hexagonal InN, $\mathrm{F_{i}}$
functional: r2SCAN with HSE06 band edges + a hydrogenic model with r2SCAN's band mass
remark: an unsure finite-size correction; a lower state may be missing; this method missed its lab check
ε(1-/0) − E$_{v}$: 0.05 eV
E$_{c}$ − ε(1-/0): 0.63 eV

hafnium zirconium oxide HfZrO$_{4}$ [Pc], $\mathrm{Pt_{Hf}}$, net spin 1 μB at charge -5 and 0 μB at charge -6
functional: DD-r2SCAN
remark: it has rearranged away from the named sites; one charge is never the lowest (negative U); an unsure charge correction
ε(6-/5-) − E$_{v}$: 4.61 eV
E$_{c}$ − ε(6-/5-): 1.72 eV

interstitial O in amorphous In-Ga-Zn oxide (In:Ga:Zn = 10:1:1), at a site where it rests at charge 0 as a peroxide ion, with O bonded to In at 2.13 Å, In at 2.20 Å, and O bonded to In at 2.14 Å, In at 2.29 Å, In at 2.47 Å
functional: HSE06
remark: a learned potential made the glass; not checked against measurements, and a related check on crystals missed; one site in one model
ε(2-/0) − E$_{v}$: 1.35 eV

monoclinic HfO$_{2}$, $\mathrm{V_{Hf}}$, net spin 1 μB at charge -3 and 0 μB at charge -4
functional: HSE06
remark: one charge is never the lowest (negative U)
ε(4-/3-) − E$_{v}$: 1.91 eV
E$_{c}$ − ε(4-/3-): 3.81 eV

zinc-blende BP, $\mathrm{Mo_{i}}$
functional: HSE06
remark: a lower state may be missing; less sure for a partly filled d or f shell; a charge may not be stable; this method missed its lab check
ε(1+/2+) − E$_{v}$: 0.09 eV
E$_{c}$ − ε(1+/2+): 1.87 eV

a vacancy of In in free-standing monolayer InSe
functional: rev-vdW-DF2
remark: one charge is never the lowest in HSE06 (negative U); such values missed their lab check
ε(0/1+) − E$_{v}$: 0.35 eV
E$_{c}$ − ε(0/1+): 1.11 eV
position of the +1/0 defect transition level relative to E$_{vac}$: -5.80 eV
ε(1-/0) − E$_{v}$: 0.62 eV
E$_{c}$ − ε(1-/0): 0.84 eV
position of the 0/-1 defect transition level relative to E$_{vac}$: -5.54 eV

B substitutional at the Se site of freestanding single-layer 2H-WSe$_{2}$
functional: r2SCAN+rVV10 with spin–orbit coupling
remark: such values missed their lab check
ε(0/1+) − E$_{v}$: -0.34 eV
E$_{c}$ − ε(0/1+): 1.75 eV
position of the +1/0 defect transition level relative to E$_{vac}$: -5.43 eV
ε(1-/0) − E$_{v}$: 0.45 eV
E$_{c}$ − ε(1-/0): 0.96 eV
position of the 0/-1 defect transition level relative to E$_{vac}$: -4.64 eV

α-quartz SiO$_{2}$ [P3$_{2}$21], $\mathrm{Pt_{i}}$, net spin 0 μB at charge 0 and 1 μB at charge -1
functional: DD-r2SCAN
remark: one charge is never the lowest (negative U)
ε(1-/0) − E$_{v}$: 8.18 eV
E$_{c}$ − ε(1-/0): 2.40 eV

vanadium–vacancy pair, with V substituting for Mo and the vacancy on the S sublattice, in free-standing single-layer 2H-MoS$_{2}$
functional: HSE06
remark: such values missed their lab check
ε(0/1+) − E$_{v}$: -0.06 eV
E$_{c}$ − ε(0/1+): 2.28 eV
position of the +1/0 defect transition level relative to E$_{vac}$: -6.43 eV
ε(1-/0) − E$_{v}$: 1.04 eV
E$_{c}$ − ε(1-/0): 1.19 eV
position of the 0/-1 defect transition level relative to E$_{vac}$: -5.34 eV

tetragonal perovskite BaTiO$_{3}$, $\mathrm{As_{i}}$
functional: HSE06
remark: the perfect host is probably unstable at 0 K; a lower state may be missing; an unsure finite-size correction; a charge may not be stable; the host's gap is unsure; this method missed its lab check
ε(4+/5+) − E$_{v}$: 1.11 eV
E$_{c}$ − ε(4+/5+): 2.26 eV

rutile TiO2 [P42/mnm], interstitial Al
functional: DD-RSH-CAM
remark: a lower state may be missing; this method missed its lab check
ε(2+/3+) − E$_{v}$: 3.33 eV
E$_{c}$ − ε(2+/3+): 0.76 eV

Ti adatom on freestanding monolayer 1T-SnSe$_{2}$
functional: HSE06
remark: depends on the cell's size; such values missed their lab check
ε(1+/2+) − E$_{v}$: 0.57 eV
E$_{c}$ − ε(1+/2+): 0.96 eV
position of the +2/+1 defect transition level relative to E$_{vac}$: -6.01 eV